{"compound": "nitrogen dangling bond with two Si neighbours and one Ga neighbour plus an added H atom, near the interface of Si3N4 grown on the polar faces of GaN", "system": "Si3N4/GaN interface #1 (Ga-polar, (0001)), 1.4 Å on the amorphous Si3N4 side", "method": "DFT-r2SCAN", "remark": "one site in one model; this method missed its lab check", "relaxed N-H bond length, charge 0 [angstrom]": 1.027, "nitrogen–hydrogen harmonic stretching wavenumber, charge state 0 [cm⁻¹]": 3342, "anharmonic ν(N-H), q = 0 [cm⁻¹]": 3182, "harmonic N–D stretching frequency, charge state 0 [cm⁻¹]": 2442, "anharmonic N–D stretching-mode wavenumber (q = 0) [cm⁻¹]": 2356}
{"compound": "O on N's site with added H near the interface of Al2SiO5 on GaN(0001)", "system": "distance from interface 1 4.1 Å, within GaN, (0001) Ga-face in contact with Al2SiO5", "method": "DFT-r2SCAN", "remark": "one site in one model; its depth differs with its charge; this method missed its lab check", "relaxed N-H bond length, charge +2 [angstrom]": 1.012, "nitrogen–hydrogen harmonic stretching wavenumber, charge state +2 [cm⁻¹]": 3529, "anharmonic ν(N-H), q = +2 [cm⁻¹]": 3379, "harmonic N–D stretching frequency, charge state +2 [cm⁻¹]": 2579, "anharmonic N–D stretching-mode wavenumber (q = +2) [cm⁻¹]": 2498}